[rSCAN] SnAg2SSe2 in Cmc21 (remark: doubtful: it includes the strain energy of another functional's geometry): formation enthalpy = -0.30 eV/atom
[DFT (r2SCAN)] Cu2ScLaCa2Se6 in Pm (remark: doubtful): directionally averaged hole effective mass (harmonic mean) = 0.911 m_e
[SOGGA] YIn2ScN4 in Pmm2: speed of sound (shear waves, polycrystal) = 2.570 km s⁻¹, elastic Debye temperature θ_D = 345.3 K
[PET-OMAD-S (machine-learned potential)] BiYRbH in R3m: C44 = 6.42 GPa, ν_H = 0.287, speed of sound (longitudinal, polycrystalline) = 2.392 km s⁻¹, speed of sound (shear waves, polycrystal) = 1.308 km s⁻¹, elastic Debye temperature θ_D = 131.3 K
[DFT (PBEsol)] Ti5Al2C2N in R-3m: electronic density of states near the Fermi level (within about 0.2 eV) = 0.393 states/eV per atom
[PBEsol+DMFT] Ni4Pd3Co2 in C2/m: largest lasting magnetic moment of any d shell in the paramagnetic regime = 1.635 μ_B, largest instantaneous d-shell magnetic moment = 1.891 μ_B
[hybrid DFT (HSE06)] Cu2PtMn in P4/mmm, at 10 GPa: magnetic moment per atom = 1.18 μB per atom
[r2SCAN+D4] AlCa2O4 in I4/mmm: electronic density of states near the Fermi level (within about 0.2 eV) = 0.902 states/eV per atom